First-principles data

Within HSE06+D3(BJ), a sheet of Hf2TaSSe5 in Cm (2 layers) (remark: doubtful) is found to have a workfunction of 4.97 eV.